Simulation summary

double perovskite InOsCa$_2$O$_6$, neutral O vacancy (next to 1 Os), 40-atom cell by CAM-B3LYP (remark: not the ground state) => calculated widest gap near the Fermi level 4.569 eV, calculated gap between filled and empty levels 4.569 eV, net spin moment of the cell 12 μB, largest spin moment on one atom 1.726 μB
monoclinic V$_2$Mg$_2$O$_7$ (space group C2/m), neutral O vacancy (2-fold site), 33-atom cell by DD-RSH-CAM => calculated widest gap near the Fermi level 5.598 eV, calculated gap between filled and empty levels 5.598 eV, net spin moment of the cell 2 μB, largest spin moment on one atom 0.806 μB
Pd2AuCuSn4, (10-10) film, about 11 Å thick, with Pb for the outermost Sn by DFT (r2SCAN) => work function 3.92 eV
LaCu2Si2 (space group Fmmm) by DFT (PBEsol) => volume 16.6 Å³ per atom
hexagonal CoMn$_3$ (0001) (space group P6$_3$/mmc), 7.8 Å film by hybrid DFT (HSE06) => work function 4.84 eV
CaLaAgTe3 (space group P21/m), (010) surface, 6.5 Å film by vdW-DF-cx => ionization potential 4.46 eV
montebrasite (LiHAlPO5), neutral Li-on-Al antisite defect (site 1 of 2), 36-atom supercell by DFT (r2SCAN) => mean outward shift of the defect site's first shell of neighbours 0.110 Å, largest shift of a host atom 0.163 Å
Sc4Cu4Al4In3Sn (space group Immm) by DFT (r2SCAN) => mean distance from In to its 12 nearest neighbours 2.927 Å
orthorhombic NiYbC$_2$ (010) (space group Amm2), 4.5 Å film by DFT (PBEsol) (remark: doubtful) => distance between the film's outermost nuclei 3.141 Å, shortest distance between two atoms 1.337 Å
tetragonal GeS$_2$ (space group P4$_2$/nmc) by vdW-DF => mean electron effective mass 0.22 electron masses
rhombohedral ordered Mg$_{0.75}$Zn$_{0.25}$O (space group R3m), N at the O position (site 1 of 8), 12.5% N by DFT-LDA => calculated widest gap near the Fermi level 2.211 eV, calculated gap between filled and empty levels 0.000 eV
Co2ZrSi2 (space group I4/mmm) by PBEsol+DMFT => largest lasting moment of a d shell in the paramagnet 0.111 μB, largest instantaneous moment of a d shell 1.355 μB
La2Ni2GeSi (space group P-6m2), (11-20) surface, 8.1 Å film by BEEF-vdW (remark: doubtful: it includes the strain energy of another functional's geometry) => surface energy 1.31 J/m²
tetragonal ZnTi (101) (space group P4/mmm), 9.0 Å film by DFT (r2SCAN) => work function 4.39 eV
monoclinic CuPt$_2$ (space group C2/m) by HSE12 => density of states within about 0.4 eV of the Fermi level 0.458 states/eV per atom
Nb2W5 (space group R-3m), (0001) surface, 6.4 Å film by DFT (PBEsol) => work function 4.29 eV
hexagonal Ir$_3$UB$_2$ (space group P6/mmm), Fe at the Ir position, 1 in 18 by v2-sregTM => density of states within about 0.4 eV of the Fermi level 0.753 states/eV per atom, spin polarisation near the Fermi level 49.23 %, net spin moment of the cell 12.78 μB, largest spin moment on one atom 2.097 μB
Y3AuAl3Ge2 (space group P-62m), (10-10) surface, 12.1 Å film by r2SCAN+SOC (remark: doubtful) => density of states within about 0.2 eV of the Fermi level 0.440 states/eV per atom
alpha-WO$_3$ (space group P4/nmm), Ti at the W position, 25% Ti by DFT (r2SCAN) => lattice constant a 5.347 Å, lattice constant c 3.895 Å, mean distance from the doped site to its 5 nearest neighbours 1.911 Å, change in volume per atom -0.144 %
rhombohedral HgSnSe$_2$ (space group R3m), 2D sheet, 3 layers by DFT-LDA => cleavage energy 0.35 J/m²
TiTaAlC (space group P-6m2), neutral Ta-on-Al antisite (next to 6 Al and 6 Ta), 32-atom cell by DFT (r2SCAN) => mean outward shift of the defect site's first shell of neighbours 0.021 Å, largest shift of a host atom 0.064 Å
tetragonal IrTaHf$_2$ (110) (space group P4/mmm), 4.6 Å film by SCAN+rVV10 => density of states within about 0.2 eV of the Fermi level 0.746 states/eV per atom
orthorhombic IrWO$_4$ (010) (space group Cmmm), 13.4 Å film by rev-vdW-DF2 (remark: doubtful: it includes the strain energy of another functional's geometry) => surface energy 1.13 J/m²
AgGaSeSO8 (space group Cm) by DFT (PBEsol) (remark: doubtful: the cell is unstable against strain in DFT) => bulk modulus 45 GPa